Formula  Space group  Theory  Result
orthorhombic FeOF  Pmmn  r2SCAN+U+rVV10  m*_DOS,h 6.0 m0; effective valence band density of states (300 K) 3.7e+20 cm⁻³; ΔE to next VB (same spin) 0.23 eV
monoclinic PtSeS  P2_1/m  r2SCAN+rVV10  m*_DOS,h 1.5 m0; effective valence band density of states (300 K) 4.7e+19 cm⁻³; energy separation between the two highest valence bands 0.94 eV
monoclinic AlAgP2S6  C2  r2SCAN+rVV10  m*_DOS,h 1.1 m0; effective valence band density of states (300 K) 3e+19 cm⁻³; energy separation between the two highest valence bands 0.35 eV
Hg2NpO4  P-1  r2SCAN+rVV10  m*_DOS,h 1.7 m0; effective valence band density of states (300 K) 5.7e+19 cm⁻³; ΔE to next VB (same spin) 0.19 eV
monoclinic Tl2SrTe2O6  C2/m  r2SCAN+rVV10  m*_DOS,h 1.3 m0; effective valence band density of states (300 K) 3.9e+19 cm⁻³; energy separation between the two highest valence bands 0.54 eV
PdPtS4  C2/m  r2SCAN+rVV10  m*_DOS,h 5.7 m0; effective valence band density of states (300 K) 3.4e+20 cm⁻³; energy separation between the two highest valence bands 0.43 eV
monoclinic PaSbS4  C2/m  r2SCAN+rVV10  m*_DOS,h 1.7 m0; effective valence band density of states (300 K) 5.7e+19 cm⁻³; energy separation between the two highest valence bands 0.99 eV
monoclinic As2Se3  P2_1/m  r2SCAN+rVV10  m*_DOS,h 1.9 m0; effective valence band density of states (300 K) 6.8e+19 cm⁻³; energy separation between the two highest valence bands 0.00 eV
monoclinic C6H4HgN4S2  C2/c  r2SCAN+rVV10  m*_DOS,h 3.5 m0; effective valence band density of states (300 K) 1.6e+20 cm⁻³; energy separation between the two highest valence bands 0.00 eV
monoclinic CrAgO3F  C2/m  r²SCAN  m*_DOS,h 6.7 m0; effective valence band density of states (300 K) 4.3e+20 cm⁻³; energy separation between the two highest valence bands 0.34 eV
orthorhombic ThBrCl3  Cmcm  r2SCAN+rVV10  m*_DOS,h 10 m0; effective valence band density of states (300 K) 8.2e+20 cm⁻³; energy separation between the two highest valence bands 0.00 eV
monoclinic SnMnS4  P2/m  r2SCAN+rVV10  m*_DOS,h 2.4 m0; effective valence band density of states (300 K) 9.5e+19 cm⁻³; ΔE to next VB (same spin) 0.15 eV
monoclinic MnH2S2  C2/m  r2SCAN+rVV10  m*_DOS,h 1.7 m0; effective valence band density of states (300 K) 5.6e+19 cm⁻³; ΔE to next VB (same spin) 0.02 eV
orthorhombic AuAsS  Pca2_1  r2SCAN+rVV10  m*_DOS,h 1.3 m0; effective valence band density of states (300 K) 3.8e+19 cm⁻³; energy separation between the two highest valence bands 0.46 eV
triclinic CdC12N2H10Br2  P-1  r2SCAN+rVV10  m*_DOS,h 4.3 m0; effective valence band density of states (300 K) 2.2e+20 cm⁻³; energy separation between the two highest valence bands 0.00 eV
orthorhombic LuSBr  Pmmn  r2SCAN+rVV10  m*_DOS,h 1.3 m0; effective valence band density of states (300 K) 3.6e+19 cm⁻³; energy separation between the two highest valence bands 0.00 eV
orthorhombic HgLiBr3  Cmc2_1  r2SCAN+rVV10  m*_DOS,h 2.0 m0; effective valence band density of states (300 K) 7.4e+19 cm⁻³; energy separation between the two highest valence bands 0.00 eV
triclinic ZnAs2F12  P-1  r2SCAN+rVV10  m*_DOS,h 14 m0; effective valence band density of states (300 K) 1.3e+21 cm⁻³; energy separation between the two highest valence bands 0.01 eV
monoclinic CuSH  P2_1  r2SCAN+rVV10  m*_DOS,h 1.9 m0; effective valence band density of states (300 K) 6.7e+19 cm⁻³; energy separation between the two highest valence bands 0.71 eV
triclinic AgS2O6Cl2  P-1  r2SCAN+rVV10  m*_DOS,h 5.8 m0; effective valence band density of states (300 K) 3.5e+20 cm⁻³; ΔE to next VB (same spin) 0.01 eV
monoclinic CoSCl  C2/m  r2SCAN+rVV10  m*_DOS,h 5.7 m0; effective valence band density of states (300 K) 3.4e+20 cm⁻³; energy separation between the two highest valence bands 0.13 eV
monoclinic Ac2PbBr8  C2/m  r2SCAN+rVV10  m*_DOS,h 5.4 m0; effective valence band density of states (300 K) 3.1e+20 cm⁻³; energy separation between the two highest valence bands 0.38 eV
Zn2(O2)F4  C2/m  r2SCAN+rVV10  m*_DOS,h 13 m0; effective valence band density of states (300 K) 1.2e+21 cm⁻³; ΔE to next VB (same spin) 0.13 eV
monoclinic C12H14CaN8  P2_1/c  r2SCAN+rVV10  m*_DOS,h 5.7 m0; effective valence band density of states (300 K) 3.4e+20 cm⁻³; energy separation between the two highest valence bands 0.00 eV